(101) face of alpha-cristobalite SiO2 carrying 4.9 hydroxyls per square nanometre as single silanols, C atom (in C6H18N3O3Sn; bonded to 2 H, N and O) of the adsorbed product of the step O-Sn(NMe2)3* + O3 → O-Sn(NMe2)2(NMeCH2-OOOH)* (earlier: Sn(NMe2)4 binds at O-H and loses NMe2 as HNMe2), adsorbate coverage of 0.61 per nm² by r2SCAN ΔSCF on r2SCAN+rVV10 geometries (remark: its lab check passed, but had no case like this; the product may have lower forms) → C 1s XPS binding energy referred to the vacuum level of the surface before adsorption and calibrated to a single measured peak 293.14 eV